1. K2Se (potassium selenide) in Pnma, temperature: 300: DFT-r2SCAN four-phonon scattering fraction for heat-carrying modes at 300 K from the Boltzmann transport equation with r2SCAN 21 %, phonon mean free path at 50% cumulative lattice thermal conductivity at 300 K (BTE, r2SCAN) 4.8 nm